First-principles data

compound; space group; method; result
Cu3Pt6H; Pmmn; r²SCAN; "density 17.18 g/cm³; energy above competing phases 99 meV/atom; cohesive energy 4.85 eV/atom; states at Fermi level 0.87 per eV per atom"
B6N5; P21/c; r²SCAN; "density 2.19 g/cm³; energy above competing phases 168 meV/atom; cohesive energy 6.64 eV/atom; states at Fermi level 0.10 per eV per atom"
VSc2N3; I4/mmm; r²SCAN; "density 4.80 g/cm³; cohesive energy 6.34 eV/atom; states at Fermi level 0.085 per eV per atom"
WNi9Zn2; I4/mmm; r²SCAN; "density 10.35 g/cm³; energy above competing phases 63 meV/atom; cohesive energy 4.46 eV/atom; states at Fermi level 0.93 per eV per atom"